A 2D form of monoclinic BiSbSe₂Te [C2/m, monoclinic] (2-layer-thick film) was studied in PBE+D3, where its ionization potential equals 5.06 eV.